Simulation summary

r2SCAN meta-GGA predicts that orthorhombic CsCo4S4 (Cmmm) has a formation energy of -0.61 eV atom⁻¹.

r2SCAN+U+rVV10 gives orthorhombic MoOBr2 (Immm) a magnetic moment of 0.00 μB per atom.

r2SCAN+U predicts that AgMnCl4 (R-3) has a highest magnetic moment on any atom of 3.92 μB, a μ_0M_s of 0.32 T and a FM stabilisation energy against the most favourable competing order of 17.9 meV per magnetic atom.

r2SCAN meta-GGA gives hexagonal LaYAu2Si2 (P-6m2) a volume of 21.9 Å³/atom.

r2SCAN+U+rVV10 gives monoclinic MnI2·2H2O (C2/m) a D_calc of 3.66 g/cc and a decomposition energy ΔEd (compound minus competing phases) of -8 meV atom⁻¹.

r2SCAN fit to orders predicts that Fe2In2Cr7S16 (R3m) (transition: Curie) has a mean-field Curie temperature from energy mapping of 607 K and a Weiss temperature θ from a fit to spin-configuration energies of -280 K.

HSE06 hybrid DFT predicts that orthorhombic K2Cu2GeS4 (C222) has a calculated smallest valence-to-conduction band separation at the same k-point of 2.22 eV and a D_calc of 3.43 g/cc.

r2SCAN meta-GGA gives GdInF6 (R-3) a D_calc of 4.23 g/cc, a decomposition energy ΔEd (compound minus competing phases) of 71 meV atom⁻¹ and a cohesive energy per atom of 5.00 eV atom⁻¹.

r2SCAN+U predicts that La2NiRhO6 (P21/m) has a D_calc of 7.21 g/cc and a decomposition energy ΔEd (compound minus competing phases) of 14 meV atom⁻¹.

r2SCAN meta-GGA predicts that tetragonal Sr2TaMoO6 (I4/m) has a highest magnetic moment on any atom of 1.48 μB, a μ_0M_s of 0.00 T and a FM stabilisation energy against the most favourable competing order of -114.6 meV per magnetic atom.

PBEsol+DMFT at 600 K gives rhodochrosite (MnCO3) (double counting: following, kelvin: 600) a relative DMFT spectral weight of the magnetic ions at the poorer gap edge (taken as 0 for no gap or a gap set by a wide band) of 3 % and a mean long-time local moment on manganese in dynamical mean-field theory of 4.9 μB.

r2SCAN meta-GGA predicts that potarite (PdHg) has a formation energy of -0.22 eV atom⁻¹. Experiment gives it a formation enthalpy of -11.3 kcal/mol.